{"compound": "zinc-blende GaAs", "space_group": "#216", "system": "Ga_As–Li_i pair, charge -1, C3v symmetry, local vibrational mode: the 2nd highest of 3, 2-fold degenerate", "method": "r²SCAN", "isotope shift Δω of the harmonic mode frequency for the ⁶Li defect relative to the ⁷Li defect [cm⁻¹]": 24.7}
{"compound": "wurtzite GaN", "space_group": "#186", "system": "Al_Ga–N_i pair, charge +2, C1 symmetry, local vibrational mode: the 5th highest of 8, in a phonon gap", "method": "r²SCAN", "remark": "its lab check passed, but had no case like this", "harmonic ¹⁴N → ¹⁵N isotope shift for the defect N atom [cm⁻¹]": -3.2}
{"compound": "A-La2O3", "system": "Al_La–Hf_La pair, charge +1, C1 but nearly Cs symmetry, local vibrational mode: the 2nd highest of 5, mainly a stretch of O-Al", "method": "r²SCAN", "remark": "its lab check passed, but had no case like this", "Δω_harm (¹⁶O → ¹⁸O at an O site 1.78 Å from the defect Al) [cm⁻¹]": -20.1}
{"compound": "2H-MoS2", "system": "Ta_Mo–H_i pair, 2H polytype, at the measured lattice, charge 0, C2v symmetry, local vibrational mode: the highest of 4", "method": "r²SCAN", "Δω_harm (H→D at the defect) [cm⁻¹]": -454.5, "harmonic frequency ratio r = ω(H)/ω(D) for deuterium substitution of the defect's hydrogen": 1.410}
{"compound": "4H-SiC", "space_group": "#186", "system": "Sc_Si–O_i pair, 4H polytype, charge -1, Cs symmetry, local vibrational mode: the 2nd highest of 3, mostly of atoms other than the defect's O", "method": "r²SCAN", "remark": "may lie within the host's longitudinal optical band", "isotopic shift Δω in the harmonic approximation (¹³C relative to ¹²C at a site 1.41 Å from the O of the defect) [cm⁻¹]": -26.7}
{"compound": "monoclinic HfO2", "space_group": "P21/c", "system": "C on O's site next to La on Hf's site, charge +3, at a 3-fold site of O, C1 symmetry, local vibrational mode: the 3rd highest of 3", "method": "r²SCAN", "remark": "its lab check passed, but had no case like this; may lie within the host's longitudinal optical band", "harmonic isotope shift ν(¹³C) − ν(¹²C) for substitution of the defect C atom [cm⁻¹]": -4.5}
{"compound": "2H-WSe2", "space_group": "P63/mmc", "system": "Nb on W's site next to O on Se's site, 2H polytype, at the measured lattice, charge -1, Cs symmetry, local vibrational mode: the 2nd highest of 5", "method": "r²SCAN", "ν_harm(¹⁸O) − ν_harm(¹⁶O) for isotopic substitution of the defect O [cm⁻¹]": -26.8}